Calculated properties

Experiment gives CaFe3Si2O8(OH) (Pnma) a refractive index of 1.87 (ilvaite, at 589 nm, middle principal value). r²SCAN+U shifted to the HSE06 gap gives CaFe3Si2O8(OH) in Pnma a refractive index at 589 nm of 1.38.
r²SCAN + spin-orbit coupling predicts that GaGeMn2Rh4 in R-3m, No. 166 has a magnetic anisotropy constant of -0.024 MJ/m³ and a magnetic anisotropy energy of -0.0081 meV per magnetic atom.
DFT-r2SCAN predicts that IrPTi in Pnma, No. 62 has a quadrupole coupling size (Ir) of 78.5 MHz and a highest NQR line (Ir) of 44.4 MHz.
In the lab, Cu2GeHgS4 (Pmn21) shows a band gap of 1.6 eV (high-temperature orthorhombic). GW (G0W0 from r²SCAN) predicts that wurtzstannite Cu2GeHgS4 has a calculated least direct gap of 1.01 eV, a calculated band gap with spin-orbit coupling of 1.00 eV and a calculated least direct gap with spin-orbit coupling of 1.00 eV.